DFT results

GGA-PBEsol gives CdScAu$_2$Si$_2$ [P-6m2] (remark: without LO-TO splitting) a top optical phonon of 339 cm-1.
GAM gives HfPtNiSi2 [I-4m2] a lowest optical phonon at the zone centre (negative if imaginary) of 125.2 cm⁻¹.
r²SCAN gives ScWF$_6$ [Fm-3m] a lowest optical phonon at the zone centre (negative if imaginary) of 50.28 cm⁻¹.
GGA-PBEsol gives Ge$_2$SiC [Pmm2] (-1.5% (001) biaxial strain) a theoretical band gap of 0.00 eV.
LDA predicts that MgAl$_2$Se$_4$ [I-42m] (-1.5% (001) biaxial strain) has a volume of 23.7 Å³/atom.
PET-OMAD-S (machine-learned potential) predicts that In$_2$GaAlP$_3$Sb [Cm] (+2% (001) biaxial strain) has an energy relative to the unstrained cell of 5.066 meV/atom and a mean in-plane stress, positive in tension of 1.625 GPa.
HSE gives Ta$_7$W [Cmmm] an energy of formation of -0.03 eV/atom.
HSE06+BSE gives cubic double perovskite Sr$_2$AlNbO$_6$ a binding energy of the lowest direct exciton of 0.744 eV and a refractive index at 589 nm with excitons of 2.196.
GGA-PBEsol predicts that monoclinic MgWO$_4$ (+1% (001) biaxial strain) has an energy relative to the unstrained cell of 1.659 meV/atom and a mean in-plane stress, positive in tension of 2.380 GPa.
r²SCAN gives Ag$_2$AuIn [R3m] (constrained to the Ag$_2$ZnIn lattice) (remark: doubtful) a mean Fermi velocity of 10.59 10⁵ m/s.
rev-vdW-DF2 predicts that ReSn2S2Se4 [P3m1] (remark: doubtful: it includes the strain energy of another functional's geometry) has an energy of formation of -0.24 eV/atom.
PET-OMAD-S (machine-learned potential) gives Sc$_2$HfGaC [P4/mmm] a shear modulus (Hill average) of 85.24 GPa, a Young's modulus (Hill average) of 204.0 GPa, an elastic constant C11 of 244.2 GPa, an elastic constant C12 of 32.83 GPa, an elastic constant C13 of 40.04 GPa and an elastic constant C33 of 301.1 GPa.
AM05 gives AgSn$_2$ [Pnnm] a volume of 24.8 Å³/atom.
B1WC predicts that AlB$_3$N$_4$ [P-4m2] (+1.2% (001) biaxial strain) has a theoretical band gap of 4.61 eV.
TM gives Al$_2$CO [P-4m2] a volume of 11.0 Å³/atom.
LDA gives Ag$_3$SnF$_7$ [Cm] (at a pressure of 2 GPa) a theoretical smallest direct gap of 0.486 eV.